Computed values

formula; system; method; remark; Hf 4f7/2 XPS binding energy referred to the vacuum level of the surface before adsorption and calibrated to a single measured peak [eV]
bare monoclinic-phase HfO₂ (1̄11) substrate; "surface Hf atom (bonded to 6 O, and to O of the adsorbate; 1.2 Å below the adsorbate-free surface's top heavy atom) beside reacted H2O (split into OH (on Hf) and H (on O)), surface concentration Γ = 0.76 nm⁻²"; r²SCAN ΔSCF on r²SCAN+rVV10 geometries; "its lab check passed, but had no case like this; its calibration, in a metal, may not carry over; other products may be lower; less sure for a transition metal in a compound"; 21.40